First-principles data

InAl2B3N6 [Amm2] / PET-OMAD-S+D3(BJ) (machine-learned potential) / volume: 9.7 Å³/atom
SiSn [#160] / r2SCAN+rVV10 / volume: 27.0 Å³/atom
dicobalt germanide [#62], -2.25% strain along [100], no Poisson relaxation / GGA-PBE / magnetic moment: 0.36 μB/atom
ScAlAs₂ [#123] / GGA-PBEsol / volume: 19.3 Å³/atom
CdPbS₂ [#160] / GGA-PBE / volume: 30.8 Å³/atom
AuNiB [Pmn21] / GGA-PBEsol / volume: 11.7 Å³/atom
InGa₂Al₂N₅ [#160] / PET-OMat-S (machine-learned potential) / shear modulus (Hill average): 95.40 GPa / Young's modulus (Hill average): 239.3 GPa / elastic constant C11: 307.4 GPa / elastic constant C12: 92.45 GPa / elastic constant C13: 73.65 GPa / elastic constant C33: 366.9 GPa
Ta₃SnS₆ [#193], (112̄0) biaxial strain, ε = +1% / GGA-PBEsol / volume: 20.9 Å³/atom